HSE06 at r2SCAN's lattice gives a complex of Si incorporated on the Ga sublattice and Be incorporated on the Ga sublattice in zinc-blende GaAs (F-43m) (Cs-symmetric defect, net charge 0) a ⟨d(Be–As)⟩ (defect Be, 4 neighbors, 64-site cell, 1 k-point) of 2.297 angstrom and a ⟨d(Si–As)⟩ (defect Si, 4 neighbors, 64-site cell, 1 k-point) of 2.399 angstrom.